Computed values

[HISS] sapphire (Al2O3), Ga_Al-H_i, spin-polarized, total moment 1 μB at charge state -2 and 0 μB at charge state -3, not the lowest-energy structure but a metastable one at charge state -3 (remark: the pair isn't bound at some charges; such values missed their lab check): emission width at 0 K (hole capture at charge -3) = 0.79 eV
[rev-vdW-DF2] surface reaction O3* → O2* + O* over Ir(111) in the presence of 1.9 adsorbed acac groups per nm², 1.61 nm² cell, acac: acetylacetonate (remark: this method missed its lab check on clean surfaces' barriers; an adsorbed state may be short-lived; no saddle was found on the path): energy of the proposed path's top above the separately adsorbed products = 2.33 eV
[ωB97M-V/SMD//B3LYP-D4 with 12 explicit outer waters plus a DLPNO-CCSD(T) correction found without them] [Zn(NH2OH)2(H2O)4]²⁺(aq) + NH2OH(aq) ⇌ [Zn(NH2OH)3(H2O)3]²⁺(aq) + H2O, ligand, in any protonation state: hydroxylamine (remark: the same calculation in ωB97M-V/SMD missed its lab check; the method's mean absolute error on like measurements is 2.3 log units; a structure keeps a stray imaginary mode): log10 of the binding constant at 25 °C = 1.4
[DD-r2SCAN + one-dimensional multiphonon theory with HSE06 coupling] diamond cubic Si in Fd-3m, As on Si's site next to As on Si's site, net spin 0 μB at charge +2 and 1 μB at charge +1 (remark: the pair isn't bound at some charges; from an extrapolated curve; other routes probably dominate; such values missed their lab check badly, and real capture can be far faster): direct multiphonon capture cross-section at 300 K (electron capture at charge +2) = 1.5e-18 cm²
[B3LYP-D4/C-PCM] third transition state in the aqueous cleavage of the Hf-O bond of Hf(OSiH3)2(OH)-OSiH3 (a cluster model of a silicate of Hf) by HF with H3O⁺, 3 further explicit waters, etchant at 1 mol/L, its parts already together, a path on which the metal first binds the new group; at this point: Hf-O breaks: Hf-O distance (bond to the leaving group) = 2.998 Å, magnitude of the imaginary frequency = 77 cm-1
[HSE06] a Si vacancy near the interface of HfO2/SiO2 on Si(001), 7.2 Å into the Si from interface 1, the upper (001) face of Si against SiO2, at a site bonded to 4 Si (remark: one site in one model): net spin moment (charge state +2) = 0.00 μB, shortest distance across the vacancy, Si-Si (charge state +2) = 3.71 Å
[transition-state theory with Eckart tunneling on ωB97M-V//ωB97X-D3(BJ)] the gas-phase protolysis HfI4 + CH3C(O)OH → Hf(CH3C(O)O)I3 + HI (remark: this method missed its lab check on rates): log10 of the rate constant in cm³ molecule⁻¹ s⁻¹ (100 °C, high-pressure limit) = -14.3, log10 of the rate constant in cm³ molecule⁻¹ s⁻¹ (200 °C, high-pressure limit) = -14.4, log10 of the rate constant in cm³ molecule⁻¹ s⁻¹ (300 °C, high-pressure limit) = -14.3, log10 of the rate constant in cm³ molecule⁻¹ s⁻¹ (400 °C, high-pressure limit) = -14.3
[r2SCAN on HSE06 geometries] 4H-SiC, Si_C-C_i, 4H polytype, charge +1, spin 1/2, on the quasi-cubic site of C, about Cs symmetry, nucleus: C with 1 C at 1.43 Å and 3 Si at 1.80 to 1.91 Å, part of the defect and with the most spin (remark: this charge is never the stable one; in a test radical the isotropic part was over 25% off the all-electron value): isotropic ¹³C hyperfine coupling a = 114 MHz, axial ¹³C hyperfine coupling b (A∥ = a + 2b) = 58.2 MHz
[r²SCAN] Ru in P6_3/mmc, Mo_Ru + C_i defect complex, supercell of 96 sites, pair distance 3.60 Å, 2 shared host neighbours, C with 6 neighbouring Ru: change in the relaxation volume on pairing = -0.1 Å³, largest displacement of a host atom = 0.12 Å, Bader charge of Mo = 0.82 e, shortest Mo-Ru distance = 2.63 Å, displacement of Mo off the lattice site = 0.03 Å, Bader charge of C = -0.84 e
[r2SCAN+rVV10] alpha-cristobalite SiO2 (101) surface, single silanol coverage 4.9 /nm², reaction O-H* + SiMe3Cl + NH3 → O-SiMe3* + NH3·HCl (first ligand exchange), 1.63 nm² simulation cell (remark: this method missed its lab check on barriers; a higher saddle may lie on the way; the saddle covers only a later part of the step; the saddle covers only part of the step): reverse barrier (from the adsorbed products) = 1.25 eV
[rev-vdW-DF2] hydrogen-terminated germanium (111) surface with a single hydrogen atom on every outermost germanium atom, ordered monolayer of the alkene C20H40 (Ge-H* + R-CH=CH2 → Ge-CH2CH2R*, R = octadecyl), coverage 4.81 molecules nm⁻², 2 per surface cell (remark: this kind of calculation missed its lab check; such tilts were far too large): mean tilt of the tails from the surface normal = 34 degrees
[r2SCAN+rVV10] W_2/C54-TiSi2(001) (bare), minimum-energy surface-parallel geometry (remark: the thin slab distorts; the surface is metastable, as it has a lower form): shortest W-W distance within the cluster = 2.44 Å, shortest distance to a surface Si atom = 2.36 Å, net Bader charge on the cluster = -0.91 e, net Hirshfeld spin moment on the cluster = 0.2 μB, adhesion energy against the free cluster frozen in this shape (positive if bound) = 8.41 eV
[r2SCAN with semicore states] amorphous In-Ga-Zn oxide (In:Ga:Zn = 1:4:1), In atom (bonded to 5 O at 2.07 to 2.20 Å), defect-free, quenched sample 6 (remark: such values missed their lab check, which had only other elements; a learned potential made the glass): quadrupole coupling C_Q of ¹¹⁵In = 203 MHz
[LAK on r2SCAN geometries] a-GaZnO (Ga:Zn = 5:1), O atom (bonded to 3 Ga at 1.85 to 1.92 Å), defect-free, melt-quenched sample 6 (remark: such values missed their lab check; a learned potential made the glass): quadrupole coupling C_Q of ¹⁷O = 5.12 MHz
[r2SCAN with HSE06 band edges] zinc-blende CdS, Ni_i, growth conditions chosen to minimise the dopant's formation energy, Ni chemical potential 0 eV referenced to the element (remark: a lower state may be missing; not checked against measurements): formation energy with Fermi level at valence band top (charge +2) = -0.76 eV, formation energy with Fermi level at valence band top (charge +1) = -0.01 eV, formation energy with Fermi level at valence band top (charge 0) = 1.85 eV, formation energy with Fermi level in mid gap = 1.05 eV
[harmonic transition-state theory on rev-vdW-DF2] reaction CH2NCCH* → CHCN* + CH2* on Al/Cu-terminated θ-CuAl2(101) (remark: this method missed its lab check on barriers): log10 of the forward rate constant in s⁻¹ (200 °C) = 2.8, log10 of the forward rate constant in s⁻¹ (300 °C) = 4.7, log10 of the forward rate constant in s⁻¹ (400 °C) = 6.0, log10 of the backward rate constant in s⁻¹ (300 °C, per site at unit coverages) = -0.9, log10 of the reaction probability per collision from the gas (300 °C) = 0.0
[r2SCAN on HSE06 geometries] MgO, Al_Mg-H_i, spin-1/2 center with charge +1, near-Cs symmetry (remark: this charge is never the stable one): net spin on all the Al atoms = 0.00 electrons, net spin on all the H atoms = 0.49 electrons, net spin on all the Mg atoms = 0.02 electrons, net spin on all the O atoms = 0.48 electrons
[HSE06] interstitial H near the interface of HfO2 on Si(001), 7.9 Å into the Si from interface 2, the lower (001) face of Si against HfO2, bonded to 2 Si at charge +1, bonded to 1 Si at charge -1, Fermi level at the VBM of Si, against H2 molecules (remark: one site in one model; its depth differs with its charge; not checked against measurements): formation energy (charge -1) = 2.43 eV
[PBEsol on r2SCAN geometries] RuTi in Pm-3m, solute Ni atoms, chemical-potential range limited by precipitation of the pure elements or by vacancies forming spontaneously, without other compounds as competing phases (remark: the same calculation in r2SCAN missed its lab check; this route is in doubt): equilibrium activation energy of diffusion by Ru vacancies, from its most stable site (Ru-rich) = 6.96 eV, equilibrium activation energy of diffusion by Ti vacancies, from its most stable site (Ru-rich) = 5.06 eV, equilibrium activation energy of diffusion by Ru vacancies, from its most stable site (Ti-rich) = 5.09 eV, equilibrium activation energy of diffusion by Ti vacancies, from its most stable site (Ti-rich) = 9.22 eV
[r²SCAN] amorphous Ga-Zn oxide (Ga:Zn = 2:1), O atom (bonded to 2 Ga and 2 Zn; 3.75 Å from the defect) at interstitial H (charge -1; as a hydroxyl; nearest metals Ga at 2.5 Å, Ga at 2.7 Å, Ga at 3.1 Å, Ga at 3.3 Å and Ga at 3.3 Å) (remark: not checked against measurements; a learned potential made the glass; metals trap two of the electrons; includes a lasting rearrangement of the glass; without the cell's charged background, about 0.2 eV higher per unit of positive charge; with the core hole its sign may differ): initial-state O 1s binding-energy shift (relative to its element's mean in the defect-free film) = -0.38 eV, initial-state O 1s binding-energy shift (relative to the same atom without the defect) = 0.05 eV
[LAK on r2SCAN geometries] rutile GeO2 (P42/mnm) with Sb on 6.25% of the Ge sites (2.2×10²¹ cm⁻³), periodic array of neutral dopants, at the undoped r2SCAN lattice, no spin-orbit coupling (remark: the same calculation in HSE06 missed its lab check): computed change in the band gap on doping (between the host-like band edges) = -0.058 eV
[HSE06//r2SCAN+rVV10] clean InP(110) surface after uptake of 2.7 N atoms/nm², in-plane supercell area: 1.47 nm2 (remark: a rebuilt layer, which a real surface needn't reach; r2SCAN+rVV10 missed its lab check on level shifts): highest occupied level of the slab's upper half (relative to vacuum) = -5.31 eV, lowest unoccupied level of the slab's upper half (relative to vacuum) = -3.45 eV
[HSE06] AlN, Be_Al-H_i, charge-state-specific ground-state geometry (remark: not checked against measurements): relaxation volume (charge 0) = 0.0 Å³, slope of the formation energy with tensile biaxial strain in the (001) plane (charge 0) = 102 meV/%, slope of the formation energy with tensile strain under uniaxial stress along [100] (charge 0) = 36 meV/%
[r2SCAN ΔSCF on r2SCAN+rVV10 geometries] bare (0001)-oriented slab of hexagonal La2O3, C atom (bonded to O and 2 C) of intact adsorbed hexafluoroacetylacetone (enol), at a coverage of 0.83/nm² (remark: not checked against measurements; a little less sure, as it converged slowly): core-level C 1s binding-energy shift (relative to C bonded to O and 2 C in gaseous Hhfac, 1.31, 1.36 and 1.52 Å from its heavy neighbours) = -2.75 eV, final-state (screening) part of the C 1s shift (relative to C bonded to O and 2 C in gaseous Hhfac, 1.31, 1.36 and 1.52 Å from its heavy neighbours) = -1.17 eV
[r2SCAN molecular dynamics] freestanding graphene, recoil ejection of C from the surface, recoil atom: outermost C, C–C bonds to surface: 3, direction: outward normal, recoil energy: 21.82 eV, cell area: 3.91 nm², temperature: 0 K, trajectories: 1: rise of the C (at 2.92 fs) = 0.54 Å, rise of the C (at 6.14 fs) = 1.07 Å, rise of the C (at 9.32 fs) = 1.51 Å, rise of the C (at 14.07 fs) = 2.04 Å, rise of the C (at 20.46 fs) = 2.57 Å, rise of the C (at 27.24 fs) = 3.01 Å
[r2SCAN with half a core hole] amorphous In-Ga-Zn-O (In:Ga:Zn = 1:3:6), O atom (of those within 4 Å) whose 1s level changes most at an O vacancy (charge +2) (remark: such values missed their lab check; a learned potential made the glass; some sites aren't minima in HSE06; most sites include a lasting rearrangement of the glass): shift of the centroid of the O K-edge absorption (relative to the same atom without the defect, mean over the 3 sites where it's bonded to 1 Ga and 2 Zn) = 0.06 eV, shift of the centroid of the O K-edge absorption (relative to the same atom without the defect, mean over the 6 sites where it's bonded to 1 Ga and 3 Zn) = -0.25 eV, shift of the centroid of the O K-edge absorption (relative to the same atom without the defect, mean over the 4 sites where it's bonded to 1 In, 1 Ga and 1 Zn) = -0.09 eV, shift of the centroid of the O K-edge absorption (relative to the same atom without the defect, mean over the 7 sites where it's bonded to 1 In, 1 Ga and 2 Zn) = -0.09 eV, shift of the centroid of the O K-edge absorption (relative to the same atom without the defect, mean over the 3 sites where it's bonded to 1 In and 3 Zn) = 0.05 eV, shift of the centroid of the O K-edge absorption (relative to the same atom without the defect, mean over the 3 sites where it's bonded to 4 Zn) = -0.17 eV
[LAK with a full core hole on r2SCAN geometries] a-InZnO (In:Zn = 1:2), O atom (neighbours Zn at 1.97 Å (which has 4 O), Zn at 2.05 Å (4 O), Zn at 2.07 Å (5 O), In at 2.10 Å (6 O)), quenched structure 5, no defects, broadening of 1 eV, energy axis shifted so the ZnO peak matches experiment (remark: not checked against measurements; a learned potential made the glass): peak cross-section of the O K-edge absorption (1st of 3 peaks) = 1.07 Mb, peak cross-section of the O K-edge absorption (2nd of 3 peaks) = 0.76 Mb, peak cross-section of the O K-edge absorption (3rd of 3 peaks) = 0.37 Mb
[r2SCAN+rVV10] layered hexagonal phase of AlN with an yttrium cation fraction of 8.33%, constrained to stay flat, wz (0001) in-plane lattice, ε∥ = +3%, 1 SQS, Al44Y4N48: volume per cation site = 20.07 Å³, c/a ratio = 1.336, mean in-plane stress (positive if tensile) = -12.3 GPa
[PBE0-D3(BJ) on r2SCAN+rVV10 geometries] amorphous GeSe, reaction Ge-Ge + HF → Ge-F + H-Ge of one molecule with one Ge-Ge bond, at one 2.5 Å bond picked as typical, with the attacked Ge bonded to 2 Se and 2 Ge, and the leaving Ge to 2 Se and 2 Ge at angles of 92°, 99° and 144° to the bond (remark: the same calculation in r2SCAN+rVV10 missed its lab check on reaction energies; a learned potential made the glass): reaction energy (from the free gas and the empty glass, negative if favourable) = 0.53 eV
[HSE06] baddeleyite-type HfO2, Ti_Hf-V_O, oxygen site having 3 hafnium neighbours, mean distance 2.08 Å, excess of spin-up over spin-down worth 1 μB at charge +1 and 2 μB at charge 0 (remark: a real capture probably passes through an excited state; the host also self-traps holes; such barriers missed their lab check, and real ones can be far lower): Marcus capture barrier (hole capture at charge 0) = 2.32 eV
[DD-r2SCAN] monoclinic ZrO2 in P21/c, interstitial C, net spin 0 μB at charge 0 and 1 μB at charge -1, in a metastable form at charge 0 (remark: one charge is never the lowest (negative U); a lower electronic state was found; the host also self-traps holes; from an extrapolated curve; such barriers missed their lab check, and real ones can be far lower): classical capture barrier from the configuration-coordinate curves (hole capture at charge -1) = 1.49 eV
[DD-RSH-CAM] tetragonal perovskite BaTiO3, Se_O, 1b site, CN = 2 (Ti), d_avg = 2.05 Å (remark: the perfect host is probably unstable at 0 K): distance from the Se atom to its nearest neighbour, O (charge +4) = 1.74 Å, displacement of the Se atom from the lattice site (charge +4) = 0.99 Å, distance from the Se atom to its nearest neighbour, O (charge +2) = 1.84 Å, displacement of the Se atom from the lattice site (charge +2) = 0.14 Å, distance from the Se atom to its nearest neighbour, Ti (charge 0) = 2.36 Å, displacement of the Se atom from the lattice site (charge 0) = 0.11 Å